Compound; Space group; Method; net magnetization [μ_B/atom]
AgAlGe2P4; I-42m; HSE06+D3; 0.00
GaPO3ClF; P3; r2SCAN+rVV10; 0.00
HgBe3F6; Cm; r2SCAN+rVV10; 0.00
Cs2ZrTe3; P21/c; r²SCAN; 0.00